Computed values

| formula | system | method | remark | result |
|---|---|---|---|---|
| a-InGaZnO4 cooled at a rate of 270 × 10¹² K/s | O atom (bonded to 1 In, 1 Ga and 1 Zn at 1.84 to 2.05 Å), quenched structure 8, no defects | HSE06 on r2SCAN geometries | such values missed their lab check; a learned potential made the glass | ¹⁷O C_Q 3.44 MHz |
| monoclinic hafnium oxide | Br_O, O site with Hf coordination number 3 and average bond distance 2.08 Å, supercell moment 1 μB for charge 0, 0 μB for charge -1 | DD-r2SCAN | the host also self-traps holes; such values missed their lab check | vertical transition energy for radiative hole capture, initial charge state -1 5.35 eV |